First-principles data

DFT (r2SCAN) run on monoclinic Pd₃Pt₄Al₂ [C2/m, No. 12] finished: C44 = 90.5 GPa, C55 = 47.5 GPa, C66 = 79.1 GPa, C15 = 21.5 GPa, C25 = 10.6 GPa, C35 = -30.9 GPa